Calculated properties

Formula	Space group	System	Method	Volume [Å³/atom]
rhombohedral indium telluride In2Te	R-3m	at a pressure of 2 GPa	HISS+SOC	28.9
monoclinic Ta-Nb-V compound TaNbV3	Cm	at a pressure of 6 GPa	HSE06 hybrid DFT	14.7